DFT results

At the HSE06 hybrid DFT level, a two-dimensional crystal of BiSbIBr5 shows a calculated electronic band gap of 3.17 eV.